[r2SCAN+rVV10] P21/c Hf₀.₅Zr₀.₅O₂ with 6.25% of the cations replaced by Gd, charge-balanced by O vacancies at 1.56% site concentration, εxx = εyy = +3% referred to the polar phase's (111) plane, this phase's own lowest-energy orientation, one SQS realization, Hf₁₅Zr₁₅Gd₂O₆₃ (remark: not checked against measurements): pseudocubic short-axis length = 5.015 Å, pseudocubic lattice parameter bpc, with apc ≤ bpc ≤ cpc = 5.171 Å, max(apc, bpc, cpc) = 5.350 Å
[DD-PBE0 on HSE06 geometries] diamond cubic elemental silicon (Fd3̄m, #227), Zn substitutional complexed with Fe at an interstitial site, charge 0, spin 2, about Cs symmetry, nucleus: Si with 3 Si at 2.34 to 2.35 Å, 1 Zn at 2.43 Å and 1 Fe at 2.74 Å, 2.74 Å from the atom with the most spin: net unpaired spin inside the atomic Voronoi polyhedron = 0.061 electrons
[r²SCAN] amorphous oxide with a metal composition of In:Ga:Zn = 3:1:2, O atom (bonded to 2 In and 1 Ga; 2.78 Å from the defect) at interstitial H (charge -1; as H on metal; nearest metals Zn at 1.8 Å, In at 1.9 Å, In at 2.8 Å, Zn at 3.1 Å and Ga at 3.3 Å) (remark: such values missed their lab check; a learned potential made the glass; usually not the lowest form at this charge): ¹⁷O quadrupole coupling constant (C_Q) = 4.71 MHz, EFG asymmetry parameter η = 0.67
[transition-state theory with Eckart tunneling on PW6B95-D3(BJ)//ωB97X-D3(BJ)] gas-phase reaction HfCl4 + Si(OH)2(OSiH3)2 → Hf(OSi(OH)(OSiH3)2)Cl3 + HCl, second reactant: a molecular model of a geminal silanol; surface modeled: silica (remark: not checked against measurements; another of the model's groups binds in the highest saddle, which may lie too low; overstated, as the saddle lies below the reactants): log10 of the bimolecular rate constant in cm³/(molecule·s) at 100 °C (high-pressure limit) = -13.3, log10 of the bimolecular rate constant in cm³/(molecule·s) at 200 °C (high-pressure limit) = -14.0, log10 of the bimolecular rate constant in cm³/(molecule·s) at 300 °C (high-pressure limit) = -14.4, log10 of the bimolecular rate constant in cm³/(molecule·s) at 400 °C (high-pressure limit) = -14.6